1. Tl2LiMnH6 in P-3m1, trigonal: PBEsol net spin moment 0.20 μB/atom
2. Fe2Pt7 in P-31m, trigonal, uniaxially strained by +1% along [0001]: BEEF-vdW net spin moment 0.97 μB/atom
3. TiCo2Sn in P4/mmm, tetragonal, (001)-plane biaxial strain: -1%: PBEsol net spin moment 0.35 μB/atom [observed: unstrained TiCo2Sn (full Heusler, Fm-3m): saturation moment per atom 0.49 μB]
4. Ce2MnIr4As3 in P-4m2, tetragonal: PBEsol (remark: not the ground state) net spin moment 0.24 μB/atom